{"compound": "gas-phase dissociative ionization e⁻ + GaMe2(hfac) → GaMe2 + hfac⁺ (rearranged) + 2 e⁻", "system": "hfac: hexafluoroacetylacetonato", "method": "B2GP-PLYP-D3(BJ)//ωB97X-D3(BJ)", "remark": "not checked against measurements", "thermochemical threshold energy at 0 K [eV]": 15.11}
{"compound": "gas-phase dissociative electron attachment e⁻ + iPrNH2 → CH3CH(CH2)NH2 + H⁻", "system": "parent molecule: isopropylamine", "method": "r2SCAN-D4//ωB97X-D3(BJ)", "remark": "not checked against measurements", "thermochemical threshold energy at 0 K [eV]": 3.43}
{"compound": "gas-phase dissociative ionization e⁻ + HfPh(OMe)3 → Hf(OMe)3⁺ + Ph + 2 e⁻", "method": "PBE0-D3(BJ)//ωB97X-D3(BJ)", "remark": "not checked against measurements", "thermochemical threshold energy at 0 K [eV]": 9.69}
{"compound": "gas-phase dissociative electron attachment e⁻ + tBu → Me2C=CH2 + H⁻", "system": "parent molecule: tert-butyl radical", "method": "PBE0-D3(BJ)//ωB97X-D3(BJ)", "remark": "not checked against measurements", "thermochemical threshold energy at 0 K [eV]": 1.07}
{"compound": "ion-pair production in the gas phase (e + Lu(OH)3 → Lu(OH)2⁺ + OH⁻ + e)", "method": "CCSD(T)//ωB97X-D3(BJ)", "remark": "not checked against measurements", "thermochemical threshold energy at 0 K [eV]": 9.46}
{"compound": "gas-phase dissociative ionization e⁻ + C6H5Cl → C6H4Cl (SMILES Clc1[c]cccc1) + H⁺ + 2 e⁻", "system": "parent molecule: chlorobenzene", "method": "r2SCAN-D4//ωB97X-D3(BJ)", "thermochemical threshold energy at 0 K [eV]": 18.25}
{"compound": "the gas-phase dissociative ionization e⁻ + ZrCl2Br → ZrCl2⁺ + Br + 2 e⁻", "method": "CCSD(T)//ωB97X-D3(BJ)", "remark": "not checked against measurements", "thermochemical threshold energy at 0 K [eV]": 11.86}
{"compound": "gas-phase ion-pair formation e⁻ + Al(iPr)Cl2 → Al(iPr)Cl⁺ + Cl⁻ + e⁻", "method": "CCSD(T)//ωB97X-D3(BJ)", "remark": "not checked against measurements", "thermochemical threshold energy at 0 K [eV]": 8.34}